First-principles data

Formula & Space group & Case & Theory & Remark & Result \\
\hline
Pt2CuB & P-3m1 & on the lattice of Pt2AgB & DFT-HSE06 & - & density of states N(E) averaged over approximately E_F ± 0.2 eV 0.231 states/eV per atom; Fermi velocity averaged over the Fermi surface 7.347 10⁵ m/s \\
WNi3In2 & P4/mmm, no. 123 & - & DFT (LDA) & - & density of states N(E) averaged over approximately E_F ± 0.2 eV 0.695 states/eV per atom \\
ZnRuAs & P-62m, no. 189 & - & N12-SX & - & density of states N(E) averaged over approximately E_F ± 0.2 eV 0.235 states/eV per atom \\
Zr2TaSi6 & C222, no. 21 & - & PBEsol+SOC & - & density of states N(E) averaged over approximately E_F ± 0.2 eV 0.292 states/eV per atom \\
La2PtGa & Amm2, no. 38 & - & DFT-PBEsol & - & density of states N(E) averaged over approximately E_F ± 0.2 eV 1.081 states/eV per atom; Fermi velocity averaged over the Fermi surface 2.468 10⁵ m/s; Voigt–Reuss–Hill shear modulus 11.43 GPa; Young's modulus (Voigt–Reuss–Hill average) 32.54 GPa; polarization-averaged intraband plasma energy 2.965 eV; product of resistivity and electron mean free path, averaged over directions 15.18 10⁻¹⁶ Ω m² \\
PtAg5 & P-6m2 & - & HISS & - & density of states N(E) averaged over approximately E_F ± 0.2 eV 0.233 states/eV per atom \\
NiAs-type AuSn & - & biaxially strained by -1.2% in the (0001) plane & vdW-DF & - & density of states N(E) averaged over approximately E_F ± 0.2 eV 0.375 states/eV per atom; Fermi velocity averaged over the Fermi surface 10.90 10⁵ m/s; strain energy per atom 1.675 meV/atom; average in-plane normal stress (+ tensile, − compressive) -0.906 GPa \\
BaAsF & Cmcm & +1% biaxial strain in the (001) plane & HSEsol+SOC & doubtful & density of states N(E) averaged over approximately E_F ± 0.2 eV 0.159 states/eV per atom \\
WRuCo2 & P4/mmm, no. 123 & - & DFT-r2SCAN & - & density of states N(E) averaged over approximately E_F ± 0.2 eV 0.637 states/eV per atom; Fermi velocity averaged over the Fermi surface 3.567 10⁵ m/s; Voigt–Reuss–Hill shear modulus 176.8 GPa; Young's modulus (Voigt–Reuss–Hill average) 446.1 GPa; C11 479.1 GPa; C12 273.4 GPa \\
LiNiP & P4/nmm, no. 129 & - & DFT-PBEsol & - & density of states N(E) averaged over approximately E_F ± 0.2 eV 0.674 states/eV per atom; polarization-averaged intraband plasma energy 5.276 eV; ħω_p,ab 5.720 eV; bare c-axis plasma frequency ω_p,c 4.249 eV; product of resistivity and electron mean free path, averaged over directions 8.362 10⁻¹⁶ Ω m²; ρ_0λ within the basal plane 7.025 10⁻¹⁶ Ω m² \\
Pd5Al & C2/m, no. 12 & in the Pd5Sn lattice & DFT-HSE06 & - & density of states N(E) averaged over approximately E_F ± 0.2 eV 0.418 states/eV per atom \\
SrMg2Zn2 & C2/m, no. 12 & - & BEEF-vdW & - & density of states N(E) averaged over approximately E_F ± 0.2 eV 0.646 states/eV per atom \\
IrPt2Al2 & P-3m1, no. 164 & at a pressure of 5 GPa & vdW-DF3-opt1 & - & density of states N(E) averaged over approximately E_F ± 0.2 eV 0.238 states/eV per atom \\
Ag2HfP2 & P-3m1, no. 164 & - & DFT-r2SCAN & - & density of states N(E) averaged over approximately E_F ± 0.2 eV 0.053 states/eV per atom \\
K2TiNbO6 & Fm-3m, no. 225 & - & rSCAN & - & density of states N(E) averaged over approximately E_F ± 0.2 eV 0.468 states/eV per atom \\
MgYInCu & F-43m, no. 216 & in the MgYAgCu lattice & DFT-PBEsol & - & density of states N(E) averaged over approximately E_F ± 0.2 eV 0.337 states/eV per atom; Fermi velocity averaged over the Fermi surface 7.580 10⁵ m/s; polarization-averaged intraband plasma energy 5.320 eV; product of resistivity and electron mean free path, averaged over directions 13.97 10⁻¹⁶ Ω m² \\